Calculated properties

With HISS, we obtain for CdZn2Se3 in Imm2 a calculated E_g of 2.39 eV.

Calculations on Ge2MnSe4 in R-3m (external pressure of 1 GPa) with HSE12s yield a calculated E_g of 0.00 eV.

Calculations on KRbAsOF5 in Imm2 with r2SCAN yield a conduction-band effective mass of 0.80 m_e.

With PET-OMat-S (machine-learned potential), we obtain for Cd4ZnSe2Te3 in Imm2 a lowest zone-center optical phonon frequency (negative if imaginary) of 31.29 cm^-1.